- Ba2ZnGe (space group No. 225): HSE06 G_VRH 20.67 GPa, polycrystalline Young's modulus (Hill) 49.58 GPa, elastic tensor component C11 51.01 GPa, elastic tensor component C12 15.70 GPa, elastic tensor component C44 22.97 GPa, VRH Poisson's ratio 0.199
- Ca2MnAg3Ge4 (space group No. 21): HSE06 electronic DOS in a window of about ±0.4 eV centered on the Fermi energy 0.247 states/eV per atom, degree of spin polarisation around EF -2.72 %, maximum site-projected spin moment 4.347 μB, mixing energy relative to CaAg2Ge2 and CaMn2Ge2 in the I4/mmm structure -13.98 meV per atom
- Ba2TaSnO6 (space group No. 123): PBEsol electronic DOS in a window of about ±0.2 eV centered on the Fermi energy 0.104 states/eV per atom
- CsLiZnS2 (space group No. 119): r2SCAN formation energy from the elements -1.35 eV atom⁻¹
- LiCuSc2S4 (space group I-42m), on the lattice of LiCuSc2Se4: PBEsol lowest optical-branch frequency at the BZ center (negative for an imaginary mode) 83.18 1/cm
- Zr2TiCu (space group No. 123), biaxially strained by +3% in the (100) plane, cell otherwise fixed: r2SCAN mean nearest-neighbour (NN) spacing 2.956 angstrom, shortest Cu–neighbor distance in the first coordination shell 2.913 angstrom, maximum first-shell bond length around copper 3.191 angstrom
- RbAuF6 (space group No. 148): BEEF-vdW mean atomic volume 17.6 Å³/atom
- CuAgGa2Se2Te2 (space group No. 1): PET-OMat-S (machine-learned potential) lowest optical-branch frequency at the BZ center (negative for an imaginary mode) 40.58 1/cm
- FeAu7 (space group No. 225): PBEsol+SOC (remark: not the ground state) net magnetization 0.39 μ_B/atom
- rock-salt ZnO (space group No. 225), -0.5% axial strain in the [001] direction: r2SCAN E_strain 0.109 meV per atom, uniaxial stress (+ tensile, − compressive) -0.725 GPa
- Mg2Cd2ZnTe5 (space group R3m): r2SCAN bulk modulus B0 40 GPa
- SrCaSb4 (space group P-1), +0.5% biaxial strain in the (001) plane: HISS mean atomic volume 31.2 Å³/atom
- HfCuZn4 (space group No. 191): MS2 (remark: doubtful: it includes the strain energy of another functional's geometry) formation energy from the elements -0.15 eV atom⁻¹
- Al3Sc2Au2Zn (space group P-4m2): r²SCAN+SOC (remark: doubtful: it includes the strain energy of another functional's geometry) formation energy from the elements -0.53 eV atom⁻¹
- CsHSe (space group No. 11): EV93 directional harmonic mean hole mass ⟨1/mh*⟩⁻¹ 1.224 m_e
- rhombohedral Bi2Se3 (space group R-3m), -3% uniaxial strain along [0001]: rVV10 computed band gap Eg 0.00 eV; vs measured: unstrained Bi2Se3 (R-3m): band gap = 0.3 eV (298 K)